{"compound": "ferroelectric orthorhombic HfO2", "system": "point defect Lu_Hf, spin-polarized, total moment 2 μB at charge state +1 and 1 μB at charge state 0", "method": "HSE06", "remark": "the same atoms are lower as another defect; such energies were too low in their lab check", "vertical emission energy if radiative (electron capture at charge +1) [eV]": 4.31, "vertical photoionization energy (hole release from charge +1) [eV]": 1.77}